DFT results

| crystal | symmetry | case | functional | result |
|---|---|---|---|---|
| rhombohedral ordered PbS0.75Se0.25 | R-3m, No. 166 | uniaxially strained by -2.4% along [0001] | PBE0 | calculated band gap 1.25 eV |
| monoclinic InMn2V2O10 | C2/m, No. 12 | - | PBE+U | energy of formation -2.03 eV per atom |